Computed values

When La3CrAl3Ge2 (space group P-62m, no. 189) is calculated with r²SCAN, the DOS at E_F is 0.22 per eV per atom.
When Sc6P2SeS3 (space group C2/m) is calculated with r²SCAN, the EFG tensor eigenvalue V_zz for P is 0.19 ×10²¹ V/m², the η_Q(P) is 0.41, the EFG tensor eigenvalue V_zz for Se is 1.00 ×10²¹ V/m² and the η_Q(Se) is 0.70.